Simulation summary

Compound	System	Theory	Remark	Result
aqueous species Fe(C$_3$H$_5$NO$_2$S)(H$_2$O)$_3$⁺	octahedral, sextet, ligand bound by 1 amine N, 1 carboxyl O and 1 thiol S; ligand, in any protonation state: L-cysteinate	B3LYP-D4/C-PCM with no outer waters	a ligand is largely a radical, so the oxidation state is only formal	bond length r(Fe–O) to the ligand's carboxyl group 2.053 Å; Fe–N_amine bond distance 2.161 Å; bond length from Fe to the ligand's thiol S 2.312 Å; shortest bond distance between iron and an aqua ligand 2.113 Å; largest Fe–O$_w$ bond distance 2.175 Å
[Fe(C$_3$H$_3$O$_4$)(H$_2$O)$_5$]²⁺ complex in water	octahedral, sextet, ligand bound by 1 carboxyl O, protonated at carboxyl O; ligand, in any protonation state: malonate	B3LYP-D4/C-PCM with no outer waters	-	bond length r(Fe–O) to the ligand's carboxyl group 1.911 Å; shortest bond distance between iron and an aqua ligand 2.055 Å; largest Fe–O$_w$ bond distance 2.075 Å
[Fe(C$_5$H$_9$NO$_2$)(OH)(H$_2$O)$_4$]²⁺ complex in water	octahedral, sextet, ligand bound by 1 carboxyl O, protonated at amine N; ligand, in any protonation state: L-prolinate	B3LYP-D4/C-PCM with no outer waters	-	bond length r(Fe–O) to the ligand's carboxyl group 1.990 Å; r(Fe-OH) 1.840 Å; shortest bond distance between iron and an aqua ligand 2.106 Å; largest Fe–O$_w$ bond distance 2.181 Å
[Fe(C$_2$H$_5$NO$_2$)(OH)(H$_2$O)$_4$]²⁺ complex in water	octahedral, sextet, ligand bound by 1 carboxyl O, protonated at amine N; ligand, in any protonation state: glycinate	B3LYP-D4/C-PCM with no outer waters	-	bond length r(Fe–O) to the ligand's carboxyl group 2.015 Å; r(Fe-OH) 1.841 Å; shortest bond distance between iron and an aqua ligand 2.075 Å; largest Fe–O$_w$ bond distance 2.203 Å